First-principles data

ilmenite-type magnesium metastannate, Al substituting for Sn (AlSn); DFT-HSE06; (0/-1) charge transition level above the VBM: 1.28 eV; (0/-1) charge transition level below the CBM: 3.23 eV
ZnCaBaP₂ (Cmc2₁, No. 36), Fe substituting for Zn (FeZn); r²SCAN+rVV10 with HSE06 band edges; (+1/0) charge transition level above the VBM: 0.51 eV; (+1/0) charge transition level below the CBM: 0.69 eV; (0/-1) charge transition level above the VBM: 1.12 eV; (0/-1) charge transition level below the CBM: 0.07 eV
TiGa₄O₈ (C2/m, No. 12), Al substituting for Ti (AlTi); r²SCAN with HSE06 band edges (remark: further charges may be stable); (0/-1) charge transition level above the VBM: 1.37 eV; (0/-1) charge transition level below the CBM: 2.89 eV
Sr8PtSi2O14 (C2), O vacancy, site 4c at 0.04 0.5 0.76; DD-RSH-CAM (remark: further charges may be stable); (+1/0) charge transition level above the VBM: 1.96 eV; (+1/0) charge transition level below the CBM: 4.05 eV
Rb2Li14Pb3O14 (Immm), Pb on Li's site, site 16o at 0.23 0.34 0.13; r²SCAN with HSE06 band edges (remark: further charges may be stable); (+3/+1) charge transition level above the VBM: 1.33 eV; (+3/+1) charge transition level below the CBM: 2.09 eV
Sc₄C₃ (I4̄3d, No. 220), N substituting for C (NC); r²SCAN with HSE06 band edges (remark: further charges may be stable); (+1/0) charge transition level above the VBM: 1.01 eV; (+1/0) charge transition level below the CBM: 0.00 eV
SnZn₂SiAs₄ (I4̄, No. 82), missing Zn atom (VZn), site 2a at 0 0 0; DD-RSH-CAM (remark: further charges may be stable); (+2/-2) charge transition level above the VBM: 0.30 eV; (+2/-2) charge transition level below the CBM: 1.20 eV
Cd₂HgMgS₄ (I4̄2m, No. 121), missing S atom (VS); r²SCAN+rVV10 with HSE06 band edges; (+2/0) charge transition level above the VBM: 1.00 eV; (+2/0) charge transition level below the CBM: 1.21 eV